{"compound": "heavily zinc-doped 4H-SiC (P6_3mc) with 1.56% silicon-site substitution (7.6×10²⁰ cm⁻³)", "system": "periodic array of neutral dopants, hexagonal site next to 4 C, undoped r2SCAN lattice, site symmetry 3m", "method": "DFT (r2SCAN)", "remark": "not checked against measurements; another form is close in energy, and other methods may prefer it", "average Zn nearest-neighbor distance [Å]": 2.038, "shortest bond length around Zn [Å]": 2.019, "largest first-shell Zn–neighbor separation [Å]": 2.045, "Zn offset from the regular lattice position [Å]": 0.02, "net magnetic moment per dopant [μB]": 1.99, "average distance from the original host atom to its nearest neighbors before substitution [Å]": 1.888}